First-principles data

monoclinic Hf$_{2}$N$_{2}$Te [C2/c] was studied in r2SCAN, where its shear modulus equals 49 GPa and its Young's modulus equals 126 GPa.

monoclinic Zr$_{12}$Sn$_{2}$TcSiO$_{32}$ [C2] was studied in r2SCAN, where its shear modulus equals 51 GPa and its Young's modulus equals 141 GPa.

trigonal CaBi$_{2}$O$_{6}$ [P321] was studied in r2SCAN, where its shear modulus equals 45 GPa and its Young's modulus equals 119 GPa.

Within r2SCAN, hexagonal Ti$_{7}$Al$_{3}$B$_{20}$ [P6/mmm] is found to have a shear modulus of 170 GPa and a Young's modulus of 412 GPa.

Within r2SCAN+rVV10, monoclinic SnTa$_{2}$SeS$_{4}$ [P2$_{1}$/c] is found to have a shear modulus of 24 GPa and a Young's modulus of 61 GPa.

Within r2SCAN, tetragonal SrRu$_{2}$Sb$_{2}$ [I4/mmm] is found to have a shear modulus of 47 GPa and a Young's modulus of 120 GPa.

Within r2SCAN, CrMn5RhIr5Pd [P4/mmm] is found to have a shear modulus of 132 GPa and a Young's modulus of 326 GPa.

Within r2SCAN, In2SeS2 [Fddd] is found to have a shear modulus of 28 GPa and a Young's modulus of 72 GPa.